Simulation summary

An F atom (bonded to Ge of the surface; F-surface Ge 1.76 Å) of reacted XeF2 (split into Xe (with no bond to the surface) and 2 × F (on Ge)) on bare Ge(100), with buckled dimers (p(2×2)) (coverage 0.78 per nm²) was studied in HSE06 ΔSCF on r2SCAN+rVV10 geometries (remark: not checked against measurements; other products may be lower), where its F 1s core-level shift (CLS) from the line of F bound to Xe in gas-phase XeF2 equals -2.38 eV. Si-N bond breaking by H3PO4(aq) in SiCN modeled as a Si(NH2)3-NHCH3 cluster (plus 3 explicit H2O, etchant conc. 1 M, proceeding associatively on a path other than the lowest found) was studied in PBE0-D3(BJ)/SMD//B3LYP-D4 (remark: this method missed its lab check; ωB97M-V's Si-N barriers are far below those from measured etch rates), where its ΔG‡ at 25 °C (maximum rise in G from the reactants or any prior minimum) equals 52.5 kJ mol⁻¹.